Within r2SCAN+rVV10, the etch step *TiCl3 + HCl(g) → *TiCl3-Cl + H (on 1 Cl) (HCl splitting its H-Cl bond; once the site has reacted with 3 HCl) on pristine (001) facet of anatase TiO$_2$ (surface area of 1.28 nm² per cell) (remark: the saddle covers only a later part of the step; the surface is metastable, as it has a lower form) is found to have a Bader charge of the reacting Ti atom at the transition state of 2.25 e, a Bader charge of the reacting O atom at the transition state of -1.06 e, a Bader charge of the reacting Cl atom at the transition state of -0.38 e and a Bader charge of the reacting H atom at the transition state of 0.39 e.